DFT results

1. BiNi2F9 (P321): AM05 net magnetic moment 0.17 μB per atom
2. Co3Ru2Si10 (R-3m, #166), at 7.5 GPa: PBEsol volume 12.9 Å³ per atom
3. Br3C2N (Cmc21, #36), at 3 GPa: HSE06+BSE binding energy of the lowest direct exciton 1.194 eV, energy of the lowest bright exciton 3.054 eV, refractive index at 589 nm with excitons 2.014
4. As4Fe3La2Mn (P-4m2, #115): PBEsol+DMFT (remark: not the ground state) largest lasting moment of a d shell in the paramagnet 3.613 μB, largest instantaneous moment of a d shell 3.749 μB
5. Ca2LuO6Sb (C2/m, #12): mBJ mean electron effective mass 0.64 electron masses
6. spinel cadmium gallium oxide (Fd-3m, #227), at 4 GPa: CHGNet 0.3.0 (machine-learned potential) volume 11.6 Å³ per atom
7. Bi4GeSe8Sn, isolated sheet, +1% biaxial strain in its plane: mTASK (remark: doubtful) electron affinity 5.42 eV
8. Al3Co4Ni (P4mm, #99), +1.12% shear strain between [001] and [100]: PBEsol+DMFT theoretical band gap 0.00 eV